Task: estimate the r2SCAN meta-GGA result for MoFe (R-3m, No. 166).
Answer: bulk modulus 191 GPa

Q: What does r2SCAN meta-GGA give for Mg6CoFe17O31N (P1, No. 1)?
A: The bulk modulus is 178 GPa.

Q: What does r2SCAN meta-GGA give for BaCrRuH6 (Cc, No. 9)?
A: The bulk modulus is 55 GPa.

Q: What does r2SCAN meta-GGA give for HfZrCo4Si2 (P4/mmm, No. 123)?
A: The bulk modulus is 198 GPa.

Task: estimate the r2SCAN+D3 result for NbCo2 (I4/mmm, No. 139).
Answer: bulk modulus 202 GPa

Task: estimate the r2SCAN meta-GGA result for Li2Fe2Ru2O9 (P3c1).
Answer: bulk modulus 169 GPa

Q: What does r2SCAN meta-GGA give for Ti2NbSb (P42/mmc)?
A: The bulk modulus is 138 GPa.

Task: estimate the r2SCAN meta-GGA result for Mg5Ni2RuO8 (I4/mmm).
Answer: bulk modulus 189 GPa